With r2SCAN0, we obtain for ordered BeS0.5Se0.5 in #115 (uniaxial strain ∥ [110]: -1.6%) a calculated lowest direct bandgap of 4.578 eV.

Calculations on Ga2In5Sb3As4 in #160 (uniaxial strain ∥ [0001]: -2.4%) with r2SCAN+D3(BJ) yield a V/N of 28.8 Å³/atom.